Task: estimate the r2SCAN+rVV10 result for an unsupported 6-cation-layer ZrO₂ (110) slab cleaved from the tetragonal P42/nmc phase (top and bottom surfaces each with 2 O swapped for as many NH per 26 Å², Miller indices of the 3.6 × 3.6 × 5.2 Å cell) (remark: not checked against measurements; it may have no barrier to the lower form; only metastable).
Answer: avg. bond length (cation layer no. 1 from the surface, top/bottom avg.) 2.104 angstrom, avg. bond length (cation layer no. 2 from the surface, top/bottom avg.) 2.165 angstrom and avg. bond length (cation layer no. 3 from the surface, top/bottom avg.) 2.151 angstrom

Task: estimate the r2SCAN result for Pt on Zn's site in ZnInGaO4 (R3m).
Answer: nearest-neighbor Pt-O distance (charge state +3) 1.92 angstrom, Pt off-site displacement, q = +3 0.22 angstrom, nearest-neighbor Pt-O distance (charge state +2) 1.99 angstrom, Pt off-site displacement, q = +2 0.17 angstrom, nearest-neighbor Pt-O distance (charge state +1) 2.04 angstrom and Pt off-site displacement, q = +1 0.33 angstrom

Q: What does r2SCAN give for P at a substitutional site (P_Al) in aluminium (Fm3̄m, No. 225) (108-atom host supercell)?
A: The net Bader charge of phosphorus is -1.78 e, the minimum P-Al distance is 2.78 angstrom, the coordination number of P is 12, the relaxation volume ΔV_rel is -1.6 Å3 and the one-third of the trace of the elastic dipole tensor is -0.9 eV.

Task: estimate the r2SCAN+rVV10 result for yttrium-doped wurtzite GaN (16.7% of cation sites) ((0001) film, +2% biaxial strain, one Ga₄₀Y₈N₄₈ SQS, lowest-barrier unconstrained switching path found, 48 f.u.).
Answer: saddle-point volume per cation site 25.31 Å3, c/a ratio at the transition state 1.555 and calculated band-gap energy (at the transition state) 1.9 eV

Q: What does LAK on r2SCAN geometries give for an In atom (bonded to 5 O; 2.76 Å from the defect) at an O vacancy (charge +2; the missing O was bonded to 1 In, 1 Ga and 1 Zn; nearest metals Zn at 2.4 Å, Ga at 2.7 Å, In at 2.8 Å, Zn at 3.2 Å and Zn at 3.3 Å) in amorphous In-Ga-Zn-O (In:Ga:Zn = 5:1:6) (remark: such values missed their lab check, which had only other elements; a learned potential made the glass)?
A: The ¹¹⁵In quadrupole coupling C_Q (eQV_zz/h) is 301 MHz.

Task: estimate the r2SCAN+rVV10 result for tetragonal P42/nmc HfO₂ with In substituting 12.5% of the cation sites and charge-compensating vacancies on 3.12% of the O sites (zero pressure, one Hf₂₈In₄O₆₂ SQS) (remark: not checked against measurements; the tetragonal cell is distorted, and is tetragonal only on average; the cell is held, and may deform if free).
Answer: average ion-clamped dielectric constant ε∞ 4.70

Task: estimate the HSE06 on r2SCAN+rVV10 geometries result for α-PbO2-type TiO2 with 1 Ba for Ti and 1 O vacancy in 16 formula units (lowest arrangement found, stress-free, space group P1) (remark: not checked against measurements; the α-PbO2-type cell is partly reconstructed; the α-PbO2-type cell's phonons weren't tested).
Answer: calculated band-gap energy 4.1 eV

Q: What does r2SCAN ΔSCF on r2SCAN+rVV10 geometries give for an F atom (bonded to 3 Mo of the surface) of adsorbed atomic F on p(2×1)-O/Mo(110) (0.5 ML, threefold hollow) (0.89 nm⁻² coverage) (remark: its lab check passed, but had no case like this)?
A: The F 1s BE (vs. EF, one-point calibration to experiment) is 684.35 eV.

Task: estimate the one-shot HSE06 on r2SCAN+rVV10 orbitals and geometries result for an unsupported 8-cation-layer Hf₀.₅Zr₀.₅O₂ (100) slab cleaved from the tetragonal P42/nmc phase (indexed with a = 3.6 Å, b = 3.6 Å, c = 5.2 Å, alternating Hf/Zr layers, coverage of 1 H₂O per 37 Å² surface cell on each side) (remark: not checked against measurements; it may have no barrier to the lower form; only metastable).
Answer: energy with respect to the bulk monoclinic (P21/c) phase and isolated H₂O at 0 K 302.8 meV per cation

Q: What does PW6B95-D3(BJ)//ωB97X-D3(BJ) give for the formation of PtH(SiH₃)Cl₂(CO)₂ from PtCl₂(CO)₂ and SiH₄ by gas-phase oxidative addition (remark: the same calculation in ωB97M-V missed its lab check on activation energies)?
A: The H(TS) − H(separated reactants) at 298 K on the singlet (S = 0) surface is 91.2 kJ/mol.

Task: estimate the r2SCAN result for Y₃SnC (Pm3̄m, No. 221).
Answer: a 4.887 angstrom

Q: What does transition-state theory on rev-vdW-DF2//r2SCAN+rVV10 give for the reaction Hf(OiPr)4 → Hf(OiPr)3* + OiPr* (Hf(OiPr)4 = tetraisopropoxohafnium) at a full inhibitor layer of acetylacetone (enol) (bound by Hacac → C5H7O2* + ½ H2; 2.7 per nm²) on bare Cu(111) surface (1.48 nm² slab cell, gas phase at 10 Pa) (remark: not checked against measurements; an unconfirmed saddle; the inhibitors move aside, over an unknown barrier; with estimated vibrations)?
A: The Arrhenius Ea of the reaction from the adsorbed state at 250 °C is 0.53 eV, the decadic logarithm of the rate coefficient in s⁻¹ for reaction out of the adsorbed state at 250 °C is 8.0 and the log10 of the one-way (forward) rate per site in s⁻¹ at 250 °C, with no reverse reaction is -1.7.